r2SCAN+rVV10 predicts that a neutral N atom on Si's site in clean Si(001)-2×1, strained by −1.5% in its plane (2.29 nm² cell) (remark: includes a rearrangement of the surface; the dopant has lost some of that site's bonds) has a mean N–host bond length with N one atomic layer below the topmost layer of 1.81 Å.
r2SCAN+rVV10 predicts that a neutral N atom on C's site in H-terminated (110) face of diamond (1.07 nm² cell) (remark: a carrier lies partly on the slab's underside; the deep dopant isn't neutral, so it depends on that reference) has a mean host–N bond length for substitutional N in the top atomic layer, minus that site's H of 1.48 Å.
r2SCAN+rVV10 predicts that a neutral N atom on Si's site in clean Si(001)-2x1 surface whose first and second atomic layers are Ge (2.36 nm² cell) (remark: includes a rearrangement of the surface) has an average length of the N–host bonds in the third atomic layer, directly beneath a dimer row of 2.01 Å, a mean bond length of N to its host neighbors in the fourth layer, inter-row site of 1.83 Å, an average N bond length to host neighbours, layer 4 (under a dimer row) of 1.82 Å and a mean N-host bond distance (N in the 6th atomic layer) of 1.84 Å.
r2SCAN+rVV10 predicts that the reaction N (adatom) + Sb (top layer) → N (top layer) + Sb (adatom) (incorporation of an adatom) on clean Si(001)-(2×1) with a top layer of Sb (2.36 nm² cell) has an avg. N-substrate bond distance (adatom) of 2.02 Å.